DFT results

TiFe2Zn20 (Fd-3m, no. 227) by SevenNet-0 (machine-learned potential) -> G_Hill 23.59 GPa, E_Hill 65.34 GPa, elastic constant C11 116.8 GPa, elastic constant C12 83.39 GPa, elastic constant C44 29.71 GPa, highest Gamma-point phonon wavenumber of the calculated cell 289.9 cm-1
rock-salt CaTe (Fm-3m, no. 225) by GGA-PBEsol -> G_Hill 25.37 GPa, E_Hill 62.99 GPa, elastic constant C11 94.08 GPa, elastic constant C12 13.87 GPa, elastic constant C44 18.51 GPa, polycrystalline Poisson's ratio ν (Hill average) 0.241
RaCuB2O5 (C2) by GGA-PBEsol -> G_Hill 22.76 GPa, E_Hill 60.38 GPa, maximum atom-resolved spin moment 0.595 μB, polycrystalline Poisson's ratio ν (Hill average) 0.327
La4Co2SiGe3 (Cm, no. 8) by PET-OMat-S (machine-learned potential) -> G_Hill 28.18 GPa, E_Hill 74.56 GPa, highest Gamma-point phonon wavenumber of the calculated cell 317.3 cm-1, mixing energy relative to La2CoGe2 and La2CoSi2 in the C2/m structure -9.064 meV atom⁻¹, polycrystalline Poisson's ratio ν (Hill average) 0.323, polycrystalline longitudinal elastic wave velocity vl 4.037 km/s
Cs2ZnCdAs2 (P-4m2, no. 115) by PET-OMAD-S (machine-learned potential) -> G_Hill 14.29 GPa, E_Hill 34.98 GPa, mixing energy relative to CsCdAs and CsZnAs in the P4/nmm structure 20.75 meV atom⁻¹, polycrystalline Poisson's ratio ν (Hill average) 0.224, polycrystalline longitudinal elastic wave velocity vl 2.663 km/s, polycrystalline transverse sound velocity 1.588 km/s
Ag2HfS2Te (C2/m) by PET-OMAD-S (machine-learned potential) -> G_Hill 15.34 GPa, E_Hill 40.16 GPa, highest Gamma-point phonon wavenumber of the calculated cell 335.6 cm-1, polycrystalline Poisson's ratio ν (Hill average) 0.309, polycrystalline longitudinal elastic wave velocity vl 2.904 km/s, polycrystalline transverse sound velocity 1.526 km/s
CdSn5Se6 (C2/m, no. 12) by PET-OMat-S (machine-learned potential) -> G_Hill 18.82 GPa, E_Hill 49.87 GPa, polycrystalline Poisson's ratio ν (Hill average) 0.325, polycrystalline longitudinal elastic wave velocity vl 3.479 km/s, polycrystalline transverse sound velocity 1.773 km/s, θD from the mean sound velocity 196.5 K
Cs4Rb4Te3Se (I4mm, no. 107) by r²SCAN -> G_Hill 4.82 GPa, E_Hill 12.79 GPa, mixing energy relative to CsRbTe and CsRbSe in the P4/nmm structure 4.352 meV atom⁻¹, polycrystalline Poisson's ratio ν (Hill average) 0.326, polycrystalline longitudinal elastic wave velocity vl 2.326 km/s, polycrystalline transverse sound velocity 1.183 km/s
In2AsSb (I-42d, no. 122) by GGA-PBEsol -> G_Hill 23.21 GPa, E_Hill 60.08 GPa, elastic constant C11 69.37 GPa, elastic constant C12 38.34 GPa, elastic constant C13 38.57 GPa, elastic constant C33 68.08 GPa
HfSnPtSe6 (Cm, no. 8) by MACE-MPA-0+D3(BJ) (machine-learned potential) -> G_Hill 19.20 GPa, E_Hill 49.24 GPa, polycrystalline Poisson's ratio ν (Hill average) 0.282
Ti2NbGe6 (C222, no. 21) by PET-OMAD-S (machine-learned potential) -> G_Hill 89.01 GPa, E_Hill 216.4 GPa, polycrystalline Poisson's ratio ν (Hill average) 0.216, polycrystalline longitudinal elastic wave velocity vl 5.769 km/s, polycrystalline transverse sound velocity 3.473 km/s, θD from the mean sound velocity 457.5 K
In3GaP2Sb2 (Amm2, no. 38) by GAM -> G_Hill 26.61 GPa, E_Hill 65.96 GPa, highest Gamma-point phonon wavenumber of the calculated cell 270.3 cm-1, polycrystalline Poisson's ratio ν (Hill average) 0.240, estimated Vickers hardness (empirical correlation) 4.018 GPa, polycrystalline longitudinal elastic wave velocity vl 3.980 km/s
Cs3BAs2 (C2/c, no. 15) by GGA-PBEsol -> G_Hill 6.45 GPa, E_Hill 16.94 GPa, polycrystalline Poisson's ratio ν (Hill average) 0.313, polycrystalline longitudinal elastic wave velocity vl 2.403 km/s, polycrystalline transverse sound velocity 1.253 km/s, θD from the mean sound velocity 124.5 K
CsRbK2Pt2Te4 (C2, no. 5) by GGA-PBEsol -> G_Hill 8.86 GPa, E_Hill 23.67 GPa, highest Gamma-point phonon wavenumber of the calculated cell 184.1 cm-1, mixing energy relative to RbKPtTe2 and CsKPtTe2 in the Imm2 structure 0.496 meV atom⁻¹, polycrystalline Poisson's ratio ν (Hill average) 0.336, polycrystalline longitudinal elastic wave velocity vl 2.474 km/s
Ta2AuAl (I4/mmm, no. 139) by PET-MAD-S 1.6 (machine-learned potential) -> G_Hill 54.85 GPa, E_Hill 149.8 GPa, polycrystalline Poisson's ratio ν (Hill average) 0.365
Ca2Cu2Si (C2/c, no. 15) by PET-OMat-S (machine-learned potential) -> G_Hill 28.10 GPa, E_Hill 72.31 GPa, polycrystalline Poisson's ratio ν (Hill average) 0.286, polycrystalline longitudinal elastic wave velocity vl 4.878 km/s, polycrystalline transverse sound velocity 2.669 km/s, θD from the mean sound velocity 327.4 K
MnSn4Te5 (I4) by MACE-MPA-0 (machine-learned potential) -> G_Hill 18.53 GPa, E_Hill 47.15 GPa, elastic constant C11 88.75 GPa, elastic constant C12 22.31 GPa, elastic constant C13 10.08 GPa, elastic constant C33 58.32 GPa
Al8As3PSb4 (R-3m, no. 166) by PET-MAD-S 1.6 (machine-learned potential) -> G_Hill 34.78 GPa, E_Hill 90.43 GPa, elastic constant C11 118.0 GPa, elastic constant C12 52.20 GPa, elastic constant C13 55.32 GPa, elastic constant C33 116.6 GPa
Pd3Se2 (R32, no. 155) by PET-OMat-S (machine-learned potential) -> G_Hill 27.06 GPa, E_Hill 73.80 GPa, elastic constant C11 136.7 GPa, elastic constant C12 89.84 GPa, elastic constant C13 58.09 GPa, elastic constant C33 131.7 GPa
Cs2MgCl4 (I4/mmm, no. 139) by r²SCAN -> G_Hill 8.87 GPa, E_Hill 23.34 GPa, elastic constant C11 39.39 GPa, elastic constant C12 13.09 GPa, elastic constant C13 11.49 GPa, elastic constant C33 39.05 GPa
NbIrPb (F-43m) by HSE -> G_Hill 66.29 GPa, E_Hill 177.3 GPa, elastic constant C11 271.9 GPa, elastic constant C12 136.3 GPa, elastic constant C44 65.33 GPa, polycrystalline Poisson's ratio ν (Hill average) 0.337
CsRbNb2N4 (F-43m, no. 216) by r²SCAN -> G_Hill 30.88 GPa, E_Hill 84.25 GPa, elastic constant C11 128.8 GPa, elastic constant C12 90.34 GPa, elastic constant C44 42.47 GPa, polycrystalline Poisson's ratio ν (Hill average) 0.364
HfRuNiSi2 (I-4m2) by MACE-MPA-0 (machine-learned potential) -> G_Hill 74.87 GPa, E_Hill 198.9 GPa, elastic constant C11 262.1 GPa, elastic constant C12 136.5 GPa, elastic constant C13 159.3 GPa, elastic constant C33 315.9 GPa
SrNiGa3 (I4mm) by PET-OMat-S (machine-learned potential) -> G_Hill 27.33 GPa, E_Hill 71.39 GPa, elastic constant C11 100.2 GPa, elastic constant C12 27.73 GPa, elastic constant C13 51.36 GPa, elastic constant C33 93.75 GPa